With HSE06+rVV10 on r²SCAN+rVV10 geometries, we obtain for one vanadium atom on an unsupported GaS monolayer with one sulfur vacancy on the upper side (remark: not checked against measurements) a penetration barrier through the sheet from the most stable site of 2.57 eV.

With rev-vdW-DF2, we obtain for the band of the bend of OH bonded to Si (mixed with the Si-O stretch of OH bonded to Si; motion of the slab's own bonds; the lower in wavenumber of 2 such; one mode per cell) at the reacting site after the step O-SiMe3* + Sn(NMe2)4 → O-Sn(NMe2)3* + SiMe3(NMe2) (earlier: SiMe3(NMe2) binds at O-H and loses NMe2 as HNMe2) on hydroxylated α-cristobalite SiO2(101) (single silanols, 4.9 OH/nm²) (simulation cell of 1.6 nm²) (remark: not checked against measurements; the product may have lower forms) an IIR per cell (E ⊥ surface) of 11 km/mol.

Calculations on the reaction MoHCp(CO)3* → MoH(cyclo[CCHCHCHCH])(CO)3* + H* on Mo(110) precovered with 11.4 H per nm² (1.75 nm² cell) with optB88-vdW//rev-vdW-DF2 (remark: the same calculation in rev-vdW-DF2 missed its lab check on clean surfaces' barriers; the barrier may be far too high, as the path may not begin at the reactant's lowest pose) yield an apparent activation energy relative to the gas-phase reactant of -2.37 eV.

Calculations on the ligand transfer F* + Si(CH3)3(OCH3) → OCH3* + SiF(CH3)3, which hands OCH3 to a top Al atom (originally bonded to 3 O and 3 F) on surface-fluorinated α-Al2O3(0001), 15.3 F nm⁻² (cell area 1.37 nm²) with HSE06-D3(BJ)//r²SCAN+rVV10 (remark: not checked against measurements) yield a ΔE_ads before reaction (negative if bound) of -0.50 eV and a reaction energy from the separated reactants to the separated products, in the surface's lowest form found of -0.43 eV.

Calculations on an O atom (bonded to 1 Ga and 3 Zn; 2.59 Å from the defect) at an O vacancy holding one H (charge -1; as H on metal; the missing O was bonded to 1 In and 2 Zn; nearest metals Zn at 1.2 Å, In at 1.8 Å, Zn at 2.0 Å, Zn at 3.2 Å and Zn at 3.3 Å) in amorphous indium gallium zinc oxide with an atomic ratio of In:Ga:Zn = 2:1:3 with DFT-r2SCAN (remark: not checked against measurements; a learned potential made the glass; it may ionize in a larger cell; metals trap two of the electrons, and in HSE06 such forms are almost never as stable as charge +1; without the cell's charged background, about 0.2 eV higher per unit of positive charge; with the core hole its sign may differ) yield an initial-state O 1s core-level binding energy shift relative to the O average in the defect-free film of 0.54 eV and an initial-state chemical shift of the O 1s XPS binding energy from the same atom's defect-free value of 0.03 eV.

With HISS, we obtain for a near-interface V_Si in the Si(001)/SiO2 system, interface model 3 (site coordinated to 4 Si in the Si layer, 2.1 Å from interface 1, Fermi level at the top of the Si valence band, with respect to elemental Si) (remark: one site in one model; the defect moves or rebonds away from this site; its rebonding leaves an atom further out short of a bond; not checked against measurements) a formation energy for a defect charge of -2 of 5.14 eV.

Calculations on Al on Zr's site near the interface of amorphous ZrO2 on amorphous Al2O3 (4.7 Å into the amorphous ZrO2 from interface 1, at a site bonded to 6 O) with DFT-HSE06 (remark: one site in one model; involves a charge at which the stack's own anions bond to each other; not converged with the cell's size; this method missed its lab check; includes rebonding) yield a configuration coordinate displacement ΔQ for the +1/-1 transition of 14.3 amu^½ Å.

With RPBE//rev-vdW-DF2, we obtain for the reaction Al(N(CH3)2)3* → Al(N(CH3)2)2* + N(CH3)2* on Al/Ni-terminated NiAl(110) precovered with 4.3 N(CH3)2 per nm² (A = 1.64 nm²) (remark: the barrier may be far too high, as the path may not begin at the reactant's lowest pose; the saddle has no imaginary mode on a rigid slab; the layer rearranges into a higher form than its reference, and a lower one may exist; the search may have missed a lower arrangement of the layer; the reactant is unbound in this method, so this means little) an energy barrier for the surface reaction from the adsorbed initial state of 5.52 eV.